DFT results

crystal  symmetry  system  experiment  functional  remark  result
BiSb₃Se₃Te₃  Cm  As substitutional on Se (site 2 of 3), 1 out of 9  -  PET-OMat-S+D3(BJ) (machine-learned potential)  -  energy of substitution 0.7 eV
CGe  -  neutral C monovacancy in a sheet, 32 atoms per supercell  -  HSE  -  theoretical HOMO-LUMO gap 1.105 eV
GaP  -  -  smallest direct gap = 2.9 eV (0 K)  WC  -  theoretical smallest direct gap 1.530 eV
Ni2AlSb  Pmn21  -  -  DFT-LDA  -  a 3.797 angstrom; b 5.545 angstrom; lattice constant c 5.327 angstrom; mass per unit volume 7.880 g/cm3; ⟨dNN⟩ 2.432 angstrom; average distance between Sb and its 15 nearest neighbours 2.952 angstrom
MoNbW₂  Imm2  (010)-oriented surface, 6.8 Å slab  -  GGA-PBEsol  doubtful: it includes the strain energy of another functional's geometry  surface energy σ 3.3 J/m2
Fe₂Ni₃Pt₃  P4mm  -  -  EAM (force field)  -  second-order elastic constant C44 97.06 GPa
Ca₂Cl₂CuO₂  I4/mmm  (100)-oriented surface, 3.8 Å slab  -  DFT-LDA  -  surface energy σ 0.8 J/m2
Sb₄Se₃Te₃  Pm  -  -  PBE+D3(BJ)  -  formation energy -0.2 eV per atom
AlB2-type Si₂Y  -  -  -  RPBE  -  average DOS within approximately ±0.4 eV of the Fermi level 0.525 states/eV per atom
CuS₃Ta  Pnma  (001)-oriented surface, 11.7 Å slab  -  GGA-PBEsol  -  VBM depth below vacuum 5.5 eV
F₈Mg₃Zn  Immm  -  -  r²SCAN  -  average electron effective mass 0.54 mₑ
MoSe₄Ta  -  2D sheet  -  r²SCAN  -  formation energy -0.8 eV per atom
As₃Ga₄P  P-43m  S substitutional on P, 1 out of 4  -  GGA-PBEsol  doubtful  energy of substitution 0.5 eV
GaInSSe  R3m  2D sheet, 3 ML  -  PBE+D3(BJ)  -  ⟨dNN⟩ 2.508 angstrom; height difference Δz between the highest and lowest atoms 21.03 angstrom; mean layer spacing 8.006 angstrom
wurtzite CSi  -  P substitutional on Si, 12.5% P doping  -  GGA-PBE  -  a 3.087 angstrom; lattice constant c 5.048 angstrom; average of the 4 shortest interatomic distances from the doping site 1.853 angstrom; relative variation of the volume per atom -0.846 %
Ge₂SeTe  Cm  (010)-oriented surface, 12.1 Å slab  -  DFT-LDA  doubtful: it includes the strain energy of another functional's geometry  surface energy σ 0.5 J/m2